{"formula": "bare α-Al2O3(0001)", "case": "recoil ejection of Al from the surface, kick along the outward normal to the Al atom, which has 3 Al-O bonds to the surface and is outermost, 1.37 nm² cell at 0 K, one trajectory after a recoil of 16.96 eV", "xc": "r2SCAN molecular dynamics", "normal translational energy E_n of Al at time 4.94 fs [eV]": 15.75, "normal translational energy E_n of Al at time 10.31 fs [eV]": 11.73, "normal translational energy E_n of Al at time 15.52 fs [eV]": 8.61, "normal translational energy E_n of Al at time 23.02 fs [eV]": 6.09, "normal translational energy E_n of Al at time 31.72 fs [eV]": 4.49, "normal translational energy E_n of Al at time 40.14 fs [eV]": 3.36}